## amorphous SiO2 with 4.1 OH/nm², trimethylaluminium adsorbed on a full inhibitor layer of (dimethylamino)trimethylsilane (bound by SiMe3(NMe2) + H* → SiC3H9* + C2H7N; 2.8 per nm²), A = 1.45 nm² per cell
transition-state theory on HSE06-D3(BJ)//r2SCAN+rVV10 results
remark: not checked against measurements; one patch of a glass that a learned potential made; the slab has a lower form; with estimated vibrations
Arrhenius activation energy of molecular desorption (250 °C): 0.50 eV
log10 of the rate constant of molecular desorption in s⁻¹ (150 °C): 9.9
log10 of the rate constant of molecular desorption in s⁻¹ (250 °C): 11.1
log10 of the rate constant of molecular desorption in s⁻¹ (350 °C): 11.8

## beta-Si3N4 (0001) with 6.0 OH and 6.0 NH groups per nm², bis(ethylcyclopentadienyl)ruthenium adsorbed, A = 1.50 nm² per cell
transition-state theory on optB88-vdW//r2SCAN+rVV10 results
remark: not checked against measurements; the slab has a lower form
Arrhenius activation energy of molecular desorption (250 °C): 0.93 eV
log10 of the rate constant of molecular desorption in s⁻¹ (150 °C): 6.7
log10 of the rate constant of molecular desorption in s⁻¹ (250 °C): 8.8
log10 of the rate constant of molecular desorption in s⁻¹ (350 °C): 10.2
log10 of the rate constant of molecular desorption in s⁻¹ (450 °C): 11.2